Calculated properties

Compound	Symmetry	Theory	Remark	ScInO₃–GaInO₃ mixing energy (R3c endmembers as reference) [meV atom⁻¹]
ScGaIn₂O₆	R3, No. 146	PBE	doubtful: it includes the strain energy of another functional's geometry	2.716